DFT results

We ran optB88-vdW//rev-vdW-DF2 on the reaction RuO3* → RuO2* + O* on Ru(0001) precovered with 9.8 O per nm² (1.02 nm² cell) (remark: the same calculation in rev-vdW-DF2 missed its lab check on clean surfaces' barriers) and found that its E$_{a}$ from the adsorbed reactant is 0.47 eV, its E$_{TS}$ − E(separately adsorbed products) is 0.69 eV and its coverage-induced shift of the transition-state energy from its clean-surface value, both relative to the gas phase is 1.75 eV.